Computed values

formula & symmetry & system & functional & remark & result \\
\hline
AgHfGe & I4/mmm & - & PET-MAD-S 1.6 (machine-learned potential) & - & min. optical phonon freq. at Γ (imag. as negative) 67.29 1/cm \\
columbite-type SnO$_{2}$ & - & - & DFT-PBEsol & - & min. optical phonon freq. at Γ (imag. as negative) 135.4 1/cm \\
PbLi$_{2}$PAs & P4mm & - & PET-OMAD-S (machine-learned potential) & - & min. optical phonon freq. at Γ (imag. as negative) 52.13 1/cm \\
rock-salt SiC & - & uniaxial strain ε = +1.2% along [111] & PET-OMat-S (machine-learned potential) & - & min. optical phonon freq. at Γ (imag. as negative) 399.6 1/cm \\
CdZnS2 & P3m1 & +1% uniaxial strain along [0001] & DFT-PBEsol & - & min. optical phonon freq. at Γ (imag. as negative) 50.40 1/cm \\
Mg6FeNiO8 & Fm-3m & - & SevenNet-l3i5 (machine-learned potential) & not the ground state & min. optical phonon freq. at Γ (imag. as negative) -118.9 1/cm \\
FeVSi2 & P21 & - & MACE-MPA-0 (machine-learned potential) & - & min. optical phonon freq. at Γ (imag. as negative) 135.6 1/cm \\
KCo2In9 & P6/mmm & - & DFT-PBE & - & min. optical phonon freq. at Γ (imag. as negative) 28.26 1/cm \\
Ag$_{2}$KCl$_{3}$ & Immm & - & DFT-r2SCAN & - & min. optical phonon freq. at Γ (imag. as negative) -48.69 1/cm; average ε$_{∞}$ 3.524; mean long-wavelength refractive index 1.877 \\
CdI2-type MgI$_{2}$ & - & biaxially strained by +1.6% in the (0001) plane, cell otherwise fixed & rVV10 & - & min. optical phonon freq. at Γ (imag. as negative) 60.59 1/cm \\
ordered K$_{0.5}$Rb$_{0.5}$Au & Fm$\bar{3}$m & biaxially strained by -2.4% in the (001) plane & DFT-PBE & - & min. optical phonon freq. at Γ (imag. as negative) 30.66 1/cm \\
BaPI & Cc & - & PW91 & - & min. optical phonon freq. at Γ (imag. as negative) 31.89 1/cm \\
PbTiSr$_{2}$O$_{6}$ & P4/mmm & - & DFT-PBEsol & - & min. optical phonon freq. at Γ (imag. as negative) -267.9 1/cm \\
Al2NAs & Pmn21 & - & MACE-MPA-0 (machine-learned potential) & doubtful: it relaxed to a cell whose proportions differ from the given one's by over 8% & min. optical phonon freq. at Γ (imag. as negative) 107.7 1/cm \\
Al3InP4 & P-43m & - & DFT-PBE & - & min. optical phonon freq. at Γ (imag. as negative) 97.39 1/cm; average ε$_{∞}$ 8.771; mean long-wavelength refractive index 2.962; signed birefringence (n$_{ε}$ − n$_{ω}$) 0.000 \\
fluorite-type CoSi2 & Fm-3m & -1% biaxial strain in the (001) plane & GFN1-xTB (tight binding) & - & min. optical phonon freq. at Γ (imag. as negative) 294.0 1/cm \\